Relaxed structures from a DFT study of Rh(CH2CHCH2)3 adsorbed on Rh(111) precovered with 5.1 O per nm²

They can include metastable forms and reference structures, such as a clean host or a free molecule. Learned potentials proposed many of the starting structures, and made any amorphous part.

A slab (C9H15O8Rh101), relaxed in rev-vdW-DF2 with the first 50 atoms held:
133
Lattice="13.4753 0 0 -6.7377 11.67 0 0 0 27.5" pbc="T T F"
Rh 0 1.556 6
Rh 2.695 1.556 6
Rh 5.39 1.556 6
Rh 8.085 1.556 6
Rh 10.78 1.556 6
Rh -1.347 3.89 6
Rh 1.348 3.89 6
Rh 4.043 3.89 6
Rh 6.738 3.89 6
Rh 9.433 3.89 6
Rh -2.695 6.224 6
Rh 0 6.224 6
Rh 2.695 6.224 6
Rh 5.39 6.224 6
Rh 8.085 6.224 6
Rh -4.043 8.558 6
Rh -1.347 8.558 6
Rh 1.348 8.558 6
Rh 4.043 8.558 6
Rh 6.738 8.558 6
Rh -5.39 10.892 6
Rh -2.695 10.892 6
Rh 0 10.892 6
Rh 2.695 10.892 6
Rh 5.39 10.892 6
Rh 1.348 0.778 8.2
Rh 4.043 0.778 8.2
Rh 6.738 0.778 8.2
Rh 9.433 0.778 8.2
Rh 12.128 0.778 8.2
Rh 0 3.112 8.2
Rh 2.695 3.112 8.2
Rh 5.39 3.112 8.2
Rh 8.085 3.112 8.2
Rh 10.78 3.112 8.2
Rh -1.347 5.446 8.2
Rh 1.348 5.446 8.2
Rh 4.043 5.446 8.2
Rh 6.738 5.446 8.2
Rh 9.433 5.446 8.2
Rh -2.695 7.78 8.2
Rh 0 7.78 8.2
Rh 2.695 7.78 8.2
Rh 5.39 7.78 8.2
Rh 8.085 7.78 8.2
Rh -4.043 10.114 8.2
Rh -1.347 10.114 8.2
Rh 1.348 10.114 8.2
Rh 4.043 10.114 8.2
Rh 6.738 10.114 8.2
Rh 6.74 2.334 10.326
Rh -2.689 4.669 10.343
Rh 5.393 4.669 10.346
Rh 4.042 7.001 10.321
Rh 9.424 7.002 10.336
Rh 0.002 9.337 10.34
Rh -0.002 0.006 10.383
Rh 2.703 0.006 10.374
Rh 5.398 0 10.37
Rh 8.081 0.007 10.379
Rh 10.772 0.013 10.383
Rh -1.331 2.329 10.353
Rh 1.345 2.341 10.374
Rh 4.053 2.34 10.368
Rh 9.429 2.342 10.391
Rh 0.003 4.667 10.4
Rh 2.688 4.67 10.395
Rh 8.076 4.652 10.404
Rh -1.358 7 10.387
Rh 1.344 7.003 10.367
Rh 6.724 6.973 10.406
Rh -2.689 9.331 10.366
Rh 2.694 9.334 10.374
Rh 5.392 9.339 10.373
Rh 8.074 9.34 10.353
Rh 2.726 1.535 12.513
Rh -0.034 6.208 12.539
Rh 2.697 6.25 12.549
Rh -4.075 8.594 12.506
Rh 6.763 8.591 12.543
Rh 10.794 1.526 12.593
Rh 0.053 1.564 12.644
Rh 5.377 1.553 12.584
Rh 8.075 1.572 12.566
Rh -1.329 3.884 12.566
Rh 4.013 3.879 12.564
Rh -2.729 6.266 12.591
Rh 8.081 6.256 12.582
Rh 4.069 8.56 12.554
Rh -5.412 10.894 12.567
Rh -2.741 10.922 12.566
Rh 2.741 10.93 12.562
Rh 5.407 10.894 12.578
Rh 1.355 3.932 12.689
Rh 6.751 3.889 12.714
Rh 9.451 3.913 12.699
Rh 5.443 6.259 12.718
Rh -1.417 8.528 12.71
Rh 1.357 8.559 12.676
Rh -0.008 10.895 12.686
O 3.951 7.057 13.847
O 6.744 2.207 13.861
O 10.873 3.051 13.86
O 5.288 4.624 13.858
O 9.414 5.582 13.884
O -0.016 7.652 13.874
O -1.494 10.18 13.871
O 1.47 10.193 13.865
C 0.337 1.985 14.699
C 1.421 2.953 14.724
H -4.467 8.391 14.708
C 1.247 4.356 14.81
Rh 6.68 10.019 14.821
H 2.435 2.557 14.884
H 3.709 9.477 14.879
H 0.614 1.003 15.094
H -0.636 2.353 15.053
H 0.256 4.754 15.052
H 2.089 4.979 15.122
H -3.941 10.757 15.226
H 11.253 0.115 15.32
C -5.039 8.919 15.491
C 4.543 9.628 15.563
H 6.979 7.324 15.651
C -4.739 10.262 15.784
C 4.953 10.942 15.865
C 7.278 8.303 16.033
H 4.719 8.811 16.264
C 6.062 11.13 16.706
H -4.969 10.684 16.761
H 13.192 0.463 16.875
H 6.971 8.52 17.059
H 6.268 10.407 17.497
